Simulation summary

B3LYP run on CuSe3Br (space group Pmna, no. 53) finished: bulk modulus = 15 GPa